According to rev-vdW-DF2, CHCCCC adsorbed on Al/Ru-terminated RuAl(110) (remark: this method missed its lab check) has a reaction energy of formation from gaseous CH4 and gaseous H2 of 7.15 eV.

At the r2SCAN+rVV10 level, the etch step (*O)2SiF2 + ClF3(g) → (*O)SiF3 + *OClF2 (ClF3 breaking the Si-O back bond) on α-quartz SiO2(0001) with a silanol number of 9.7 OH/nm² (all geminal) (1.44 nm² supercell) shows a slab HOMO energy vs. vacuum before the reaction step of -8.17 eV, a LUMO level of the slab before the etch step (E_vac = 0) of -1.95 eV and an outward dipole moment of the cell with the products adsorbed, relative to the unreacted surface of -0.23 e Å.

According to DD-r2SCAN, a Sb substitutional on Ga in gallium(III) arsenide (M_tot = 0 μ_B at q = +2, M_tot = 1 μ_B at q = +1) (remark: such values missed their lab check) has a relaxation energy in charge state +2, from the equilibrium geometry of charge state +1 of 0.18 eV, a S (q = +2, from the q = +1 geometry) of 9.4, a 1D effective phonon energy ħΩ, charge +2, +2/+1 CCD of 19 meV, a relaxation energy in charge state +1, from the equilibrium geometry of charge state +2 of 0.18 eV, a S (q = +1, from the q = +2 geometry) of 9.5 and a 1D effective phonon energy ħΩ, charge +1, +2/+1 CCD of 18 meV.

At the PBE0-D3(BJ)/SMD//B3LYP-D4 level, cleavage of the Ge-Ge linkage in the Ge cluster model GeH(GeH3)(OH)-GeH3 by aqueous F⁻ together with NH4⁺ (extra explicit H2O: 3, etchant: 1 mol/L, preassociated, pathway: direct, no adduct) (remark: this method missed its lab check; the change with temperature is unreliable; ωB97M-V's barriers for Ge and SiGe are far above those from measured etch rates) shows a log10 of the Eyring rate constant per bond (s⁻¹) at 80 °C and 1 M preassociated etchant of -7.7.

At the HSE level, a vacant N site next to a Li substitutional on Al in aluminum nitride (charge +2, spin 1/2, about Cs symmetry, nucleus: N with 4 Al at 1.87 to 1.90 Å, 2.91 Å from the atom with the most spin) shows a Np↑ − Np↓ in the atom's PAW sphere of 0.032 electrons.

According to r²SCAN, Cl on O's site next to Mg on Ga's site in beta-Ga2O3 in C2/m (charge 0, on the Ga site with 6 O at 1.94 to 2.07 Å and the O site with 3 Ga at 1.84 to 1.94 Å, atom: Cl with 2 Ga at 2.24 to 2.38 Å, 1 Mg at 2.40 Å and 3 O at 2.84 to 2.87 Å, part of the defect) has a ground-state Bader charge of Cl of -0.68 e.

According to one-shot HSE06 on r2SCAN+rVV10 orbitals and geometries, a free-standing (-111) film of 6 cation layers cut from monoclinic (P21/c) Hf0.5Zr0.5O2 (Hf and Zr in alternate planes, bare, doped with 1 N for O and 1 F for O per 44 Å² cell, dopants in the middle layers) (remark: not checked against measurements) has a ΔE_sol for host + HF + NH3 → N-doped host + H2O of 1.580 eV per N.

According to r²SCAN, Mo vacancy hopping in trimolybdenum silicide in Pm-3n (self-diffusion) has a ground-state relaxation volume of -5.9 Å^3 and a saddle-point relaxation volume of -2.1 Å^3.

At the dielectric-dependent range-separated hybrid r2SCAN level, Ni on W's site beside a vacancy of S in free-standing monolayer 2H-WS2 (remark: a charge is only barely stable; such values missed their lab check) shows a (−1/−2) thermodynamic transition level above the valence band edge of 2.91 eV, a (−1/−2) thermodynamic transition level below the conduction band edge of 0.02 eV and a (-1/-2) charge transition level relative to the vacuum level of -3.53 eV.

At the r²SCAN level, a Zn atom (bonded to 4 O; 3.62 Å from the defect) at interstitial H (charge -1; as a hydroxyl; nearest metals Ga at 2.4 Å, Zn at 2.4 Å, Zn at 2.5 Å, Zn at 2.6 Å and Zn at 2.7 Å) in Ga-Zn-O in the amorphous phase (Ga:Zn at. ratio 1:2) (remark: such values missed their lab check; a learned potential made the glass; metals trap two of the electrons, and in HSE06 such forms are almost never as stable as charge +1; the sign means little, as η is near 1) shows a ⁶⁷Zn quadrupole coupling C_Q (eQV_zz/h) of -12.5 MHz and an EFG asymmetry parameter η of 0.96.

According to r2SCAN+rVV10//rev-vdW-DF2, the elementary step SiCHCH2* → CH2CH* + Si* on the Al/Cu-terminated θ-CuAl2(101) surface (remark: not checked against measurements) has a reaction energy with each species adsorbed separately of -0.19 eV.

According to harmonic transition-state theory on optB88-vdW//rev-vdW-DF2, the reaction TiCp2* → Ti(Cp)* + (Cp)* on N/Ti-terminated TiN(100) (remark: the same calculation in rev-vdW-DF2 missed its lab check on barriers; the saddle has no imaginary mode on a rigid slab; DFT didn't follow the whole path) has a log10 of the forward rate coefficient in s⁻¹ at 200 °C of 9.0, a log10 of the forward rate coefficient in s⁻¹ at 300 °C of 9.9, a log10 of the forward rate coefficient in s⁻¹ at 400 °C of 10.5 and a log10 of the reverse rate constant in s⁻¹ at 300 °C, per site at unit coverages of 10.5.